Computed values

With hybrid DFT (HSE06), we obtain for missing O atom with 2 H atoms added, near the boundary of amorphous SiO$_{2}$ on amorphous InGaZnO$_{4}$ (6.4 angstroms inside the InGaZnO$_{4}$ (amorphous) from interface 1) (remark: one site in one model; a metastable level; the passivant doesn't stay bonded at the defect; an unsure charge correction; its depth differs with its charge; this method missed its lab check) a +3/+2 trap level above the valence band edge of amorphous InGaZnO$_{4}$ of 1.46 eV.